First-principles data

formula & space group & functional & result \\
\hline
CdZnCl2Br2 & Cm & r²SCAN+D3(BJ) & shortest distance from Zn to its first shell of neighbours 2.463 Å; longest distance from Zn to its first shell of neighbours 2.634 Å \\
W$_{3}$Ti$_{4}$MoSi$_{8}$ & Pm, No. 6 & PBEsol & formation energy -0.46 eV per atom \\